Simulation summary

## intermetallic In₆GaBi₂ (Amm2)
r2SCAN+rVV10 results
In 5s electron count per atom (filled states): 1.3
barycentre of the filled part of the In 5s band referenced to the Fermi energy: -4.59 eV
In 5p electron count per atom (filled states): 1.6
Ga 4s electron count per atom (filled states): 1.2
barycentre of the filled part of the Ga 4s band referenced to the Fermi energy: -5.84 eV
Ga 4p electron count per atom (filled states): 2.1